* Sr₃SnSe₂S₂ (space group P3₁): r²SCAN+rVV10 modulus of rigidity 25 GPa, Young's modulus 62 GPa
* Ti₅Se₄ (space group I4/m): r²SCAN modulus of rigidity 41 GPa, Young's modulus 100 GPa
* Mn₂Si (space group C2/m): r²SCAN modulus of rigidity 82 GPa, Young's modulus 204 GPa
* GaAlSbAs (space group I2₁2₁2₁): r²SCAN+rVV10 modulus of rigidity 39 GPa, Young's modulus 98 GPa
* FrLiAl₄Sb₂Te₄ (space group P1): r²SCAN+D4 modulus of rigidity 20 GPa, Young's modulus 51 GPa
* Au₂Ti₂Ta₂N₃ (space group R3̄m): r²SCAN modulus of rigidity 83 GPa, Young's modulus 223 GPa
* Ti₃N₂ (space group Immm): r²SCAN modulus of rigidity 133 GPa, Young's modulus 331 GPa
* Sc₅As₂S (space group Pnma): r²SCAN modulus of rigidity 53 GPa, Young's modulus 134 GPa
* La3Ni2Si2 (space group Immm): r²SCAN modulus of rigidity 24 GPa, Young's modulus 65 GPa
* Mg₄In₄SiTe₁₂ (space group P3): r²SCAN+rVV10 modulus of rigidity 13 GPa, Young's modulus 34 GPa
* Na3AgMo2O8 (space group R-3m): r²SCAN modulus of rigidity 27 GPa, Young's modulus 72 GPa
* Ca3AlGe2 (space group Pnma): r²SCAN modulus of rigidity 29 GPa, Young's modulus 71 GPa
* Zr₄BN (space group P4₁22): r²SCAN modulus of rigidity 65 GPa, Young's modulus 165 GPa
* CsAcO2 (space group R-3m): r²SCAN+rVV10 modulus of rigidity 31 GPa, Young's modulus 80 GPa
* Cd₅SeS₄ (space group R3m): r²SCAN+rVV10 modulus of rigidity 16 GPa, Young's modulus 43 GPa
* Bi₂GeTe₅ (space group P1̄): r²SCAN+rVV10 modulus of rigidity 11 GPa, Young's modulus 29 GPa
* SbAsO₅ (space group C2): r²SCAN+rVV10 modulus of rigidity 93 GPa, Young's modulus 232 GPa
* NaIn2AlF6 (space group Fm-3m): r²SCAN modulus of rigidity 12 GPa, Young's modulus 33 GPa
* ScNi₄Sb₂ (space group P4₂/mnm): GGA-PBEsol modulus of rigidity 46 GPa, Young's modulus 125 GPa
* TiVO₄ (space group I4̄): r²SCAN+U modulus of rigidity 99 GPa, Young's modulus 254 GPa
* Sc3ZrO6 (space group P21/m): r²SCAN modulus of rigidity 95 GPa, Young's modulus 246 GPa
* RaCd₂As₂ (space group P3̄m1): r²SCAN+rVV10 modulus of rigidity 29 GPa, Young's modulus 73 GPa
* CsLiCa₂Re₂O₁₀ (space group P4/nmm): r²SCAN modulus of rigidity 14 GPa, Young's modulus 38 GPa
* CsSc₃Te₄ (space group R3̄m): r²SCAN modulus of rigidity 24 GPa, Young's modulus 61 GPa